DFT results

- tetragonal Ir₅MgSc₂B₂ (space group P4/mbm): r2SCAN absorption of a small sphere in water (400 to 700 nm) 12 μm²/μm³, absorption of a small sphere in water (700 to 1350 nm) 4.5 μm²/μm³
- tetragonal Pt₂NbTi (space group P4/mmm): r2SCAN mean Bader charge (Ti) 1.41 e, mean Bader charge (Nb) 1.12 e, mean Bader charge (Pt) -1.26 e